Simulation summary

According to r2SCAN meta-GGA, Zr8In in I4/mmm has a ρ_calc of 6.772 g/cm3, a mean distance to the closest neighbouring atom of 3.164 Å, a unit-cell parameter a of 9.755 Å, a lattice parameter c of 4.353 Å and an average nearest-neighbor distance at the 12-coordinate Zr site of 3.195 Å.
According to HSE06 hybrid DFT, rhombohedral ZnSc4P4S in R3m has a ρ_calc of 2.675 g/cm3, a mean distance to the closest neighbouring atom of 2.485 Å, a unit-cell parameter a of 4.117 Å, a lattice parameter c of 50.90 Å and an average nearest-neighbor distance at the 4-coordinate Sc site of 2.545 Å.
According to r2SCAN meta-GGA, pyrochlore Lu2Hf2O7 in Fd-3m has a ρ_calc of 9.774 g/cm3, a mean distance to the closest neighbouring atom of 2.111 Å, a unit-cell parameter a of 10.36 Å and an average nearest-neighbor distance at the 6-coordinate Hf site of 2.061 Å. In experiments on Lu2Hf2O7 (defect-fluorite, Fm-3m), the density is 9.95 g/cm³.
According to r2SCAN meta-GGA, orthorhombic MoSSe in Pnma has a ρ_calc of 6.465 g/cm3, a mean distance to the closest neighbouring atom of 2.487 Å, a unit-cell parameter a of 9.226 Å, a unit cell dimension b of 3.389 Å, a lattice parameter c of 6.802 Å and an average nearest-neighbor distance at the 7-coordinate Mo site of 2.545 Å.
At the GGA-PBEsol level, orthorhombic Al4PtNi in Cmmm shows a ρ_calc of 7.101 g/cm3, a mean distance to the closest neighbouring atom of 2.590 Å, a unit-cell parameter a of 3.940 Å, a unit cell dimension b of 10.96 Å, a lattice parameter c of 3.918 Å and an average nearest-neighbor distance at the 12-coordinate Al site of 2.747 Å.
At the r2SCAN meta-GGA level, monoclinic ordered Sn0.25Si0.125Ge0.625 in Cm shows a ρ_calc of 5.162 g/cm3, a mean distance to the closest neighbouring atom of 2.499 Å, a unit-cell parameter a of 15.40 Å, a unit cell dimension b of 4.134 Å, a lattice parameter c of 7.170 Å and an interaxial angle β in the conventional cell of 117.7 degrees.
At the r2SCAN meta-GGA level, monoclinic LuScN2 in C2/m shows a ρ_calc of 8.332 g/cm3, a mean distance to the closest neighbouring atom of 2.286 Å, a unit-cell parameter a of 16.98 Å, a unit cell dimension b of 3.270 Å, a lattice parameter c of 5.664 Å and an interaxial angle β in the conventional cell of 109.5 degrees.
According to r2SCAN meta-GGA, tetragonal PdCuAsSe in P4/nmm has a ρ_calc of 6.104 g/cm3, a mean distance to the closest neighbouring atom of 2.420 Å, a unit-cell parameter a of 4.479 Å, a lattice parameter c of 8.785 Å and an average nearest-neighbor distance at the 4-coordinate Se site of 2.439 Å.